We ran DFT-LDA on a (001) slab of Ni (space group Fm-3m, no. 225) (film thickness 21.1 Å) and found that its net magnetization is 0.62 μB per atom.

When a (0001) slab of WPb2 intermetallic (space group P6222, no. 180) (film thickness 10.2 Å) is calculated with GGA-PBE, the WF is 4.16 eV.

We ran r2SCAN0 on zinc-blende CdTe and found that its calculated band gap Eg is 2.61 eV. In the lab, CdTe (F-43m) shows a band gap of 1.49 eV (zincblende, 298 K, direct).

When Ga substituting for Si (site 2 of 4) in CoPtNi2Si4 (space group Pm) (6.25% Ga) is calculated with r2SCAN meta-GGA, the lattice parameter a is 5.209 Å, the lattice constant b is 3.347 Å, the cell parameter along the c axis is 5.824 Å, the average nearest-neighbor distance at the 8-coordinate dopant site is 2.510 Å and the relative change in volume per atom is 0.604 %.